DFT results

Calculations on Be substituting for Cu in chalcopyrite CuInS2 (I-42d) (1 in 8) with r2SCAN yield a substitution energy of 0.04 eV. With r2SCAN, we obtain for substitutional Pb on the Al site in gamma′-Pt3Al (1 of 8 replaced) a substitution energy of 2.55 eV. Calculations on substitutional Hf on the Ti site (site 2 of 2) in monoclinic Ca3 La1 O12 Ti4 (Pm, No. 6) (1 of 8 replaced) with SG4 (remark: doubtful: it includes the strain energy of another functional's geometry) yield a substitution energy of -0.73 eV. Calculations on substitutional Si on the As site (site 1 of 2) in monoclinic As2 Ga4 P1 Sb1 (Pm, No. 6) (1 of 8 replaced) with r²SCAN+SOC (remark: doubtful: it includes the strain energy of another functional's geometry) yield a substitution energy of 1.26 eV. Calculations on substitutional Sc on the Pt site in hexagonal B1 Pt2 (P63/mmc, No. 194) (1 of 16 replaced) with PET-OMAD-S (machine-learned potential) yield a substitution energy of -1.89 eV. With SevenNet-l3i5 (machine-learned potential), we obtain for substitutional Bi on the Ge site in orthorhombic Ge1 O1 Sr3 (Imma, No. 74) (1 of 8 replaced) a substitution energy of -0.86 eV. Calculations on substitutional Ga on the Sn site in triclinic O3 Sn1 Ti1 (P-1, No. 2) (1 of 6 replaced) with PET-OMat-S (machine-learned potential) yield a substitution energy of 0.77 eV. With vdW-DF2, we obtain for substitutional Si on the Al site in Ti5Al2C3 MAX phase (1 of 8 replaced) (remark: doubtful: it includes the strain energy of another functional's geometry) a substitution energy of 0.07 eV. With PET-OMat-S (machine-learned potential), we obtain for substitutional Mg on the Ti site in cubic Ge1 Mn2 Ti1 (Fm-3m, No. 225) (1 of 8 replaced) a substitution energy of 2.32 eV. With r2SCAN, we obtain for substitutional In on the Zn site in tetragonal Ir2 Te4 Zn1 (I41/amd, No. 141) (1 of 4 replaced) a substitution energy of 0.70 eV. Calculations on Ta substituting for Ti in Ti2NbSn (P4/mmm) (1 in 16) with r2SCAN yield a substitution energy of 0.37 eV. With PBEsol, we obtain for substitutional La on the Ba site in tetragonal Ba1 Br5 Cs1 Li2 (P4/mmm, No. 123) (1 of 4 replaced) a substitution energy of 1.99 eV.